Q: What does rev-vdW-DF2 give for the reaction Mo(PhEt)* + O* → Mo* + cyclo[C(CH2CH3)CHCH(O)CHCHCH]* on Mo(111) (PhEt: ethylbenzene) (remark: the saddle is only one stage's, and another may be higher; DFT didn't follow the whole path; an earlier saddle may be higher)?
A: The Mo-C bond length in the transition state (breaking bond) is 2.64 Å, the length of the forming C-O bond in the transition state is 1.87 Å, the imaginary frequency of the transition state (magnitude, rigid slab) is 433 cm⁻¹, the net Bader charge of the adsorbate at the transition state is -1.72 e and the zero-point energy correction to the forward activation energy is -0.14 eV.